Computed values

formula	system	theory	remark	activation barrier from the adsorbed reactant [eV]
the reaction RhCl2* → RhCl* + Cl* on Rh(111) precovered with 15.9 Si per nm²	1.01 nm² cell	r2SCAN+rVV10//rev-vdW-DF2	the same calculation in rev-vdW-DF2 missed its lab check on clean surfaces' barriers; a bond is so stretched that an adsorbate may be little more than its pieces; the slab's lower magnetic state isn't used	0.45